Calculated properties

Q: What does DFT-r2SCAN give for RbHgAuSnTe4 (C2)?
A: The crystallographic density Dx is 6.01 g cm⁻³ and the atomisation energy per atom is 2.56 eV atom⁻¹.

Task: estimate the DFT-r2SCAN result for ordered Mg0.5Zn0.5GeAs2 (I-4) (carriers: electrons, per-atom: 0.1).
Answer: r2SCAN superconducting transition temperature at a doping of 0.1 electrons per atom 12.5 K, superconducting critical temperature Tc at an electron doping of 0.1 per atom (anisotropic theory, r2SCAN) 12.9 K, r2SCAN electron-phonon coupling constant λ at a doping of 0.1 electrons per atom 2.10 and logarithmic average phonon frequency ω_log at a doping of 0.1 electrons per atom in r2SCAN 5.7 meV

Task: estimate the DFT-r2SCAN result for Co2NiGe6 (P-3m1).
Answer: net magnetic moment μ 0.00 μ_B/atom

Q: What does DFT-r2SCAN give for Hg3V2O6 (P-1)?
A: The volume per atom is 15.3 Å^3/atom.

Task: estimate the DFT-r2SCAN result for LuMn3B2 (P6/mmm).
Answer: B0 148 GPa

Q: What does ensemble Monte Carlo (on r2SCAN's valleys corrected by HSE06) give for Mg3HgS4 (P-4m2) (bands: hse06, direction: fastest, kelvin: 300, field: 100, length: 50)?
A: The electron peak velocity v_peak is 1.58 10⁷ cm/s, the field E at which electron vd reaches 90% of v_max is 120 kV/cm, the electric field at peak electron drift velocity is 170 kV/cm, the electron velocity roll-off from the peak field Ep to 2E_p is 23 %, the electron drift velocity at 100 kV/cm is 1.31 10⁷ cm/s and the mean electron energy ⟨E⟩ (F = 100 kV/cm) is 0.103 eV.

Q: What does DFT-HSE06 give for Hg2O (Cm)?
A: The calculated bandgap is 0.00 eV.

Task: estimate the DFT-r2SCAN result for Lu5Zr2TiN8 (C2/m).
Answer: crystallographic density Dx 10.21 g cm⁻³, energy above the convex hull of competing phases 41 meV per atom, atomisation energy per atom 6.75 eV atom⁻¹ and density of states at the Fermi level 0.25 per eV per atom

Q: What does r2SCAN+U give for Mg4VO5 (R-3m) (temperature: 300) (remark: without scattering by spins)?
A: The r2SCAN+U Boltzmann-transport lattice thermal conductivity κl along the highest-κ direction at 300 K is 30.89 W/m·K, the average lattice thermal conductivity of the isotopically pure crystal at 300 K (BTE, r2SCAN+U) is 29.47 W/m·K, the lattice thermal conductivity along the a axis at 300 K from the Boltzmann transport equation with r2SCAN+U is 30.89 W/m·K, the b-axis κL at 300 K from the phonon BTE with r2SCAN+U is 30.89 W/m·K and the κph ∥ c (300 K, BTE, r2SCAN with Hubbard U) is 18.82 W/m·K.

Q: What does DFT-PBEsol give for Nb2AlSiAs2 (P-4m2)?
A: The modulus of rigidity is 97 GPa and the modulus of elasticity in tension is 241 GPa.

Task: estimate the r2SCAN's bands fitted to HSE06's (with spin-orbit coupling) result for cinnabar-type HgSe (temperature: 600, bands: hse06, carriers: electrons, doping: 19).
Answer: HSE06+SOC band gap of the bands used 1.40 eV

Task: estimate the r2SCAN+rVV10 result for Ga4GeSe4 (I-4).
Answer: B0 45 GPa

Q: What does PBEsol against the same mixture give for DyCu2In (Fm-3m) (compare: mixture)?
A: The energy above the competing phase assemblage at the GGA-PBEsol level is 27 meV per atom.

Task: estimate the r2SCAN+rVV10 result for the (11-20) surface of In3Al2BiSb4 (R3m).
Answer: surface energy 0.58 J m⁻²

Task: estimate the r2SCAN, from the optical spectrum result for Co3GeSi5 (P3m1).
Answer: free-carrier plasma frequency ωp 6.12 eV

Task: estimate the r2SCAN+rVV10 result for Ba2SiP4 (I-42d).
Answer: net magnetic moment μ 0.00 μ_B/atom

Task: estimate the r2SCAN+rVV10 result for the (102) surface of ordered Mg0.25Zn0.75Te (I-42m).
Answer: surface energy 0.44 J m⁻²

Task: estimate the r2SCAN+U result for Ni5Pd3O12 (R3).
Answer: heat of formation -0.88 eV atom⁻¹

Task: estimate the perturbation theory (r2SCAN) result for WFeGe (F-43m) (temperature: 900, bands: hse06, carriers: holes, doping: 19).
Answer: high-frequency dielectric constant ε∞ used in the AMSET calculation 25.7

Task: estimate the r2SCAN+rVV10 result for NaGeVO5 (P2_1/c).
Answer: net magnetic moment μ 0.00 μ_B/atom

Task: estimate the PBEsol with the coupling to phonons result for ZrNb2C3 (Immm).
Answer: γ 7.32 mJ/(mol K²)

Q: What does r2SCAN's bands fitted to HSE06's (with spin-orbit coupling) give for ZrSnTe3 (Pnma)?
A: The HSE06+SOC band gap of the bands used is 0.44 eV.

Task: estimate the r2SCAN+rVV10 result for CaInSe2 (Fd-3m) (remark: the magnetic order is undecided).
Answer: net magnetic moment μ 0.13 μ_B/atom

Task: estimate the Boltzmann equation in r2SCAN+U result for Zn2FeF6 (C2/m) (temperature: 300) (remark: without scattering by spins).
Answer: κl,avg (300 K, phonon BTE, r2SCAN+U) 4.49 W/m·K, lattice thermal conductivity along the least conductive direction at 300 K (r2SCAN+U) 2.46 W/m·K and ratio of the largest to the smallest principal lattice thermal conductivity at 300 K in r2SCAN with a Hubbard U correction 2.8